PBE gives tetragonal HfSnSi2O8 in I-4m2, No. 119 (using the HfGeSi2O8 cell parameters) a hole mass (harmonic mean over directions) of 2.072 m_e.
rev-vdW-DF2 gives monoclinic HfPtS4 in P2/m, No. 10 (-1.6% uniaxial strain parallel to [001]) an electron effective mass of 0.43 m_e.